First-principles data

InBSF4 (F-43m) by PBE (remark: doubtful) → DOS near E_F (about ±0.2 eV) 0.097 states/eV per atom